reduced-density amorphous InGaZnO4 (ρ = 5.24 g cm⁻³), Ga atom (bonded to 4 O; 3.42 Å from the defect) at interstitial H (charge -1; as H on metal; nearest metals Ga at 1.6 Å, In at 2.7 Å, Ga at 2.7 Å, Ga at 2.9 Å and Zn at 2.9 Å) by r²SCAN (remark: not checked against measurements; a learned potential made the glass; usually not the lowest form at this charge; without the cell's charged background, about 0.2 eV higher per unit of positive charge; with the core hole its sign may differ) => initial-state contribution to the Ga 1s binding energy shift from the average over Ga atoms in the defect-free film -0.21 eV, Ga 1s binding energy shift without final-state effects, relative to the same atom in the absence of the defect -0.13 eV